Formula  Symmetry  Method  Remark  Energy of the first plasmon for the polarisation of highest conductivity or averaged over polarisations [eV]
Sc3Sb2Se  Immm  r2SCAN+rVV10, for the best-conducting or the mean polarisation  above a zero of ε1 at 0.95 eV that is too damped to count  16.71
tetragonal W5Nb4  I4/mmm, tetragonal  r2SCAN, for the best-conducting or the mean polarisation  above a zero of ε1 at 2.40 eV that is too damped to count  14.66